DFT results

the reaction HCOOH* → HCO* + OH* on Ir(111) precovered with 1.9 (Cp) per nm², 1.61 nm² cell by harmonic transition-state theory on rev-vdW-DF2 (remark: this method missed its lab check on clean surfaces' barriers; the layer has a lower arrangement that the search missed) → log₁₀ of the forward rate constant kf (s⁻¹) at 200 °C 8.7, log₁₀ of the forward rate constant kf (s⁻¹) at 300 °C 9.2, log₁₀ of the forward rate constant kf (s⁻¹) at 400 °C 9.5, log10(k_rev/s⁻¹) at 300 °C, per site at unit coverages 9.1
dissociation of adsorbed C2H6 into adsorbed C2H5 and H on Rh(100) by harmonic transition-state theory on rev-vdW-DF2 (remark: this method missed its lab check on barriers) → log₁₀ of the forward rate constant kf (s⁻¹) at 200 °C 8.5, log₁₀ of the forward rate constant kf (s⁻¹) at 300 °C 9.1, log₁₀ of the forward rate constant kf (s⁻¹) at 400 °C 9.5, log10(k_rev/s⁻¹) at 300 °C, per site at unit coverages 8.1, common logarithm of the reaction probability per molecule striking the surface from the gas at 300 °C -2.5
surface reaction HCOOH(ad) → CHOH(ad) + O(ad) on ethylbenzene-modified Ru(10-15) (1.8 molecules nm⁻²), 1.69 nm² cell, PhEt: ethylbenzene by harmonic transition-state theory on r2SCAN+rVV10//rev-vdW-DF2 (remark: the same calculation in rev-vdW-DF2 missed its lab check on clean surfaces' barriers; an adsorbed state may be short-lived) → log₁₀ of the forward rate constant kf (s⁻¹) at 200 °C 4.1, log₁₀ of the forward rate constant kf (s⁻¹) at 300 °C 5.5, log₁₀ of the forward rate constant kf (s⁻¹) at 400 °C 6.6